formula; system; functional; shortest Co-Co distance within the cluster [Å]; shortest distance to a surface O atom [Å]; net Bader charge on the cluster [e]; net Hirshfeld spin moment on the cluster [μB]; adhesion energy against the free cluster frozen in this shape (positive if bound) [eV]
a 3-atom Co cluster on bare hexagonal La2O3(0001); lowest flat-lying form; r2SCAN+rVV10; 2.25; 1.86; 0.21; 5.2; 4.26